r2SCAN + one-dimensional multiphonon theory with HSE06 coupling gives an interstitial C atom in monoclinic HfO2 (net spin 0 μB at charge 0 and 1 μB at charge -1, in a metastable form at charge 0) (remark: one charge is never the lowest (negative U); the host also self-traps holes; other routes probably dominate; depends on where the coupling is taken; such values missed their lab check badly, and real capture can be far faster) a σ_p (direct multiphonon, 300 K, q = -1) of 5.3e-18 cm². r2SCAN + one-dimensional multiphonon theory with HSE06 coupling predicts that Mn on Ga's site in wurtzite GaN (P63mc) (net spin 3 μB at charge +1 and 4 μB at charge 0) (remark: from an extrapolated curve; other routes probably dominate; such values missed their lab check badly, and real capture can be far faster) has a direct multiphonon-emission cross section for conduction-band electron capture at 300 K, q = +1 of 7e-19 cm².